{"formula": "RhMnTiHf", "sg": "P4mm", "case": "(110)-oriented surface, 8.7 Å film", "xc": "PBEsol", "electronic DOS in a window of about ±0.2 eV centered on the Fermi energy [states/eV per atom]": 0.859, "maximum spin magnetic moment on a single atom [μ_B]": 1.828}
{"formula": "GaMgSrGe2", "sg": "I-4m2", "case": "neutral germanium-site vacancy, 25-atom cell", "xc": "r2SCAN", "mean outward NN displacement Δr around the defect [angstrom]": -0.106, "max. displacement of host atoms [angstrom]": 0.304}